- MgZnCd2Te4 [Cm], +3% biaxial strain in the (010) plane, other dimensions held: r2SCAN meta-GGA E(ε) − E(0) 16.90 meV atom⁻¹, avg. in-plane stress (+ = tension) 2.553 GPa
- 1T-Te2Ti: DFT-LDA mean density of states in a window of roughly ±0.4 eV centred on EF 0.558 states/eV per atom
- PdV5 [Cmmm, #65]: HSE06 hybrid DFT mean density of states in a window of roughly ±0.2 eV centred on EF 0.600 states/eV per atom, GH 76.70 GPa, Young's modulus (Voigt–Reuss–Hill average) 205.2 GPa, Hill-averaged Poisson ratio 0.338, longitudinal sound speed in the polycrystalline material 6.441 km/s, polycrystalline transverse sound velocity 3.189 km/s
- B2NP [R3m, #160], -0.75% biaxial strain parallel to (0001): DFT (PBEsol) lowest q = 0 optical phonon frequency ν_opt (minus sign if imaginary) 191.0 cm^-1
- AlHO3Sr2 [I4mm, #107], -1.5% biaxial strain parallel to (110): DFT (PBEsol) total (electronic + ionic) dielectric constant 11.6
- L12 AgPd3: MVS mean density of states in a window of roughly ±0.2 eV centred on EF 1.010 states/eV per atom
- CuMo4Nb3 [I4/mmm, #139]: r2SCAN meta-GGA (remark: without LO-TO splitting) highest Γ-point phonon frequency 252 cm^-1
- InN4ScY2 [Cmmm, #65], +2.4% biaxial strain parallel to (001): r2SCAN meta-GGA (remark: doubtful) average high-frequency dielectric constant 8.774, directionally averaged long-wavelength refractive index 2.962
- Pb4AsI5 [C2/m]: HSE06 hybrid DFT formation energy -0.63 eV atom⁻¹
- GaO3Si [P-31m, #162]: DFT (PBEsol) total (electronic + ionic) dielectric constant 8.3
- NbRuSi [P-6m2, #187], lattice fixed to that of NbRuGe: DFT (PBEsol) mean density of states in a window of roughly ±0.2 eV centred on EF 0.552 states/eV per atom, ⟨vF⟩ 5.214 10⁵ m/s
- CuGaSnTe4 [I-4]: vdW-DF-cx (remark: doubtful: it includes the strain energy of another functional's geometry) formation energy -0.15 eV atom⁻¹
- Al3CaFe2 [P4/mmm, #123]: HSE06 hybrid DFT lowest q = 0 optical phonon frequency ν_opt (minus sign if imaginary) 107.0 cm^-1
- CdPb3S3Se [R3m, #160], lattice fixed to that of MgPb3S3Se: DFT (PBEsol) calculated electronic band gap 0.29 eV
- ScTaP [P4/nmm]: r2SCAN meta-GGA mass per unit volume 8.212 g/cm³, average nearest-neighbor distance 2.686 Å, lattice parameter a 3.796 Å, c-axis lattice parameter 7.212 Å, average distance from the Ta site to its 8 nearest neighbors 2.674 Å
- In5AlSb4As2 [P3m1]: DFT (PBEsol) bulk modulus B 47 GPa
- Li2TiSe3 [Imm2]: mTASK (remark: doubtful) electron band mass 2.10 m₀
- RuTa2W [Fm-3m, #225]: r2SCAN meta-GGA lowest q = 0 optical phonon frequency ν_opt (minus sign if imaginary) 166.9 cm^-1
- AsGa2InSb2 [Imm2, #44]: vdW-DF-C09 average volume per atom 29.2 Å^3/atom
- MgPd5 [Cmmm, #65], +2.4% biaxial strain parallel to (001): r2SCAN meta-GGA mean density of states in a window of roughly ±0.2 eV centred on EF 0.983 states/eV per atom, E(ε) − E(0) 6.629 meV atom⁻¹, avg. in-plane stress (+ = tension) 2.419 GPa
- AgBiCl2S [Cmcm, #63]: r²SCANh calculated direct band gap 1.918 eV
- Al2Mn5 [C2/m, #12], at 6 GPa: r²SCAN+rVV10 average volume per atom 10.8 Å^3/atom
- CsK2RbSe2 [P4mm, #99]: OFR2 reciprocal of the direction-averaged inverse hole effective mass 1.578 m₀
- NiPt [R-3m, #166], +2.25% equibiaxial strain in (10-10), other strain components zero: EAM (force field) lowest q = 0 optical phonon frequency ν_opt (minus sign if imaginary) 99.42 cm^-1